Computed values

Q: What does r2SCAN+rVV10 give for a shorted capacitor of polar (Pca21) Hf0.5Zr0.5O2 (111) between Rh(111) electrodes (6 cation planes thick, ordered alloy, fcc Rh strained to fit the film, abrupt single-domain model, polarization counted from cubic fluorite, with 1/2 O added for each outermost cation at its top interface, polarized away from the top interface, at the interface that the polarization points away from) (remark: not checked against measurements)?
A: The interplanar distance from the film's interfacial cation layer to the nearest electrode plane is 3.15 angstrom, the rumpling of the electrode's first atomic plane is 0.27 angstrom, the area-normalized Bader charge of the adjacent half-electrode is 4.40 e/nm², the average Bader charge of the film's outermost O atoms is -1.14 e and the largest outward offset of the film's O from its terminal cation layer is 2.07 angstrom.

Q: What does r2SCAN+rVV10 give for Al_1 on Ag(110) (remark: this method missed its lab check on metal adatoms)?
A: The Eb of the adatom relative to the free atom (negative = bound) is -3.492 eV.